* Al3Ru2 (space group I4/mmm), As_{Al} defect (next to 6 Al and 8 Ru), 16.7% As-doped: HISS (remark: doubtful: the average over energy may be far from the value at the Fermi level itself, and can even change the other way) density of states within about 0.4 eV of the Fermi level 0.074 states/eV per atom
* AlAg14Mg (space group Amm2): AM05 (remark: doubtful) density of states within about 0.4 eV of the Fermi level 0.303 states/eV per atom
* CoMn3 (space group I4/mmm): DFT (PBEsol) (remark: doubtful) transverse speed of sound in a polycrystal 4.146 km/s, elastic Debye temperature 625.1 K
* Y3NdS6(010) slab (space group P2_1/m), t_film = 5.9 Å: DFT (PBEsol) (remark: doubtful: the run may have ended in a false, metastable or unconverged electronic or spin state) ionization potential 4.83 eV